Simulation summary

According to HSE, Cr substituting for Ta (site 1 of 2) in 6R-tantalum disulfide (site fraction 1/8) (remark: doubtful: it includes the strain energy of another functional's geometry) has a substitution energy E_sub of 0.48 eV.
According to GGA-PBEsol, Pb4SSe2Te (#160) (remark: doubtful: the gap is so narrow that the bands may be inverted) has a directional harmonic mean hole mass ⟨1/mh*⟩⁻¹ of 0.103 m_e.
According to r2SCAN+D3(BJ), the (001) surface of Rh8Sn (I4/mmm) (7.7 Å film) has an average DOS within approximately ±0.2 eV of the Fermi level of 1.656 states/eV per atom.
At the GGA-PBEsol level, Cu2CdSnSe3Te (Cm) shows a compression modulus of 59 GPa.
At the r²SCAN level, a neutral Ba vacancy (site 1 of 2) in Ba3Fe2SnO9 (P4/mmm) (30-atom cell) (remark: doubtful) shows a spin polarization near the Fermi level of -11.06 % and a total spin moment per cell of 14.45 μ_B.
According to r2SCAN+SOC, Ni8PtSi3 (#1) (distant dopant pair) (remark: doubtful: it includes the strain energy of another functional's geometry) has a pair interaction energy E_int (negative values indicate attraction) of -0.240 eV.
According to r2SCAN+SOC, La2Pd2ZnSn (#26) (remark: doubtful: it includes the strain energy of another functional's geometry) has a ΔHf of -0.84 eV per atom.
At the optB86b-vdW level, Ta substituting for Ti in Ti2SiAs3 (#115) (site fraction 1/8) (remark: doubtful: it includes the strain energy of another functional's geometry) shows a substitution energy E_sub of 0.67 eV.